- an adlayer of RuCp on Al/Ru-terminated RuAl(110), 1.01 nm² cell: rev-vdW-DF2 (remark: not checked against measurements; a forced packing, past saturation) E_f per adsorbate at 4.9 nm⁻² (average, referenced to Ru(s), CH4(g) and H2(g)) 6.05 eV
- MeCp overlayer on Ir(100), 1.19 nm² cell: optB88-vdW//rev-vdW-DF2 (remark: not checked against measurements; a forced packing, past saturation) integral formation energy per adsorbate at 4.2 nm⁻², CH4(g)/H2(g) references 4.97 eV
- an adlayer of atomic Cl on Al-terminated D023-ZrAl3(110), 1.47 nm² cell: RPBE//rev-vdW-DF2 (remark: not checked against measurements) average formation energy per adsorbate at a coverage of 9.5 nm⁻², relative to gas-phase Cl2 -1.82 eV, average formation energy per adsorbate at a coverage of 10.2 nm⁻², relative to gas-phase Cl2 -1.76 eV
- adlayer of hfac on Al/Cu-terminated θ-CuAl2(101), 1.88 nm² cell, hfac: hexafluoroacetylacetonate: rev-vdW-DF2 (remark: not checked against measurements) mean formation energy per adsorbate at 1.1 per nm², referenced to H2O(g), CH4(g), HF(g) and H2(g) 7.57 eV, mean formation energy per adsorbate at 1.6 per nm², referenced to H2O(g), CH4(g), HF(g) and H2(g) 7.67 eV
- Cp adsorbates on Ni2Al3(10-11) with Al termination, 1.93 nm² cell: RPBE//rev-vdW-DF2 (remark: not checked against measurements; at best metastable in rev-vdW-DF2; a forced packing, past saturation) integral formation energy per adsorbate at 6.2 nm⁻², CH4(g)/H2(g) references 8.06 eV
- adlayer of hfac on Al/Cu-terminated η2-CuAl(001) (axes b < c < a), 1.48 nm² cell, hfac: hexafluoroacetylacetonate: rev-vdW-DF2 (remark: not checked against measurements; at best metastable in rev-vdW-DF2) mean formation energy per adsorbate at 0.7 per nm², referenced to H2O(g), CH4(g), HF(g) and H2(g) 6.69 eV, mean formation energy per adsorbate at 2.0 per nm², referenced to H2O(g), CH4(g), HF(g) and H2(g) 7.01 eV
- NH adsorbed on Rh(100), 1.16 nm² cell: rev-vdW-DF2 integral formation energy per adsorbate at 0.9 nm⁻², NH3(g)/H2(g) references -0.46 eV, integral formation energy per adsorbate at 3.4 nm⁻², NH3(g)/H2(g) references -0.44 eV, integral formation energy per adsorbate at 5.2 nm⁻², NH3(g)/H2(g) references -0.33 eV, integral formation energy per adsorbate at 6.9 nm⁻², NH3(g)/H2(g) references -0.27 eV